r2SCAN on HSE06 geometries gives La<sub>Hf</sub>-La<sub>Hf</sub> in HfO<sub>2</sub> (hafnium(IV) oxide) (space group Pca2<sub>1</sub>) (charge -1, spin 1/2, about C1 symmetry, nucleus: La with 8 O at 2.21 to 3.02 Å, part of the defect, 4.72 Å from the atom with the most spin) (remark: this charge is never the stable one; the defect's images may have set the spin's place; the electron may be partly the host's own) a Voronoi spin population of the atom of 0.010 electrons.